First-principles data

Within DFT (PBEsol), the band of the Si-O stretch of OH bonded to Si (mixed with the motion of the slab's own bonds; the higher in wavenumber of 2 such; 2 modes per cell) at the reacting site after the step O-H* + Mo(NtBu)2(NMe2)2 → O-Mo(NtBu)2(NMe2)* + HNMe2 on Q³ α-cristobalite SiO2(101) surface (4.9 SiOH nm⁻²) (1.6 nm² cell) (remark: the product may have lower forms) is found to have an average bond length for the stretching mode of 1.628 Å.